monoclinic MoK2Se4 (P2_1/m, No. 11) by r²SCAN+rVV10 (remark: without LO-TO splitting) -> maximum zone-center phonon frequency (no LO-TO splitting) 357 cm-1
tetragonal magnesium molybdate (I4_1/amd, No. 141) by r2SCAN (remark: without LO-TO splitting) -> maximum zone-center phonon frequency (no LO-TO splitting) 964 cm-1
trigonal potassium hexafluoroplatinate (P-3m1, No. 164) by r2SCAN (remark: without LO-TO splitting) -> maximum zone-center phonon frequency (no LO-TO splitting) 594 cm-1
rhombohedral Pb2LiRbTe3 (R3m, No. 160) by r²SCAN+rVV10 (remark: without LO-TO splitting) -> maximum zone-center phonon frequency (no LO-TO splitting) 340 cm-1
tetragonal TiZnLi2O4 (I-4, No. 82) by r2SCAN (remark: without LO-TO splitting) -> maximum zone-center phonon frequency (no LO-TO splitting) 739 cm-1
monoclinic Rb2CsI6Br (Cm, No. 8) by r²SCAN+rVV10 (remark: without LO-TO splitting) -> maximum zone-center phonon frequency (no LO-TO splitting) 151 cm-1
rhombohedral GaLiNa2F6 (R3, No. 146) by r2SCAN (remark: without LO-TO splitting) -> maximum zone-center phonon frequency (no LO-TO splitting) 556 cm-1
rhombohedral Pt4Ge3As2Se3 (R3, No. 146) by r2SCAN (remark: without LO-TO splitting) -> maximum zone-center phonon frequency (no LO-TO splitting) 275 cm-1
MgBe4S5 (P21) by r2SCAN (remark: without LO-TO splitting) -> maximum zone-center phonon frequency (no LO-TO splitting) 603 cm-1
rhombohedral hexalithium uranate (R-3m, No. 166) by r2SCAN (remark: without LO-TO splitting) -> maximum zone-center phonon frequency (no LO-TO splitting) 719 cm-1
TaO2F (P3121) by r2SCAN (remark: without LO-TO splitting) -> maximum zone-center phonon frequency (no LO-TO splitting) 1022 cm-1
monoclinic BaBe2P2O8 (C2/c, No. 15) by r2SCAN (remark: without LO-TO splitting) -> maximum zone-center phonon frequency (no LO-TO splitting) 1268 cm-1
triclinic Al2Be3Na2F14 (P1, No. 1) by r²SCAN+rVV10 (remark: without LO-TO splitting) -> maximum zone-center phonon frequency (no LO-TO splitting) 951 cm-1
tetragonal TiCdLi2O4 (I-42m, No. 121) by r2SCAN (remark: without LO-TO splitting) -> maximum zone-center phonon frequency (no LO-TO splitting) 737 cm-1
monoclinic W2TaKO9 (C2, No. 5) by r2SCAN (remark: without LO-TO splitting) -> maximum zone-center phonon frequency (no LO-TO splitting) 985 cm-1
hexagonal MoCaN2 (P6_3/mmc, No. 194) by r2SCAN (remark: without LO-TO splitting) -> maximum zone-center phonon frequency (no LO-TO splitting) 776 cm-1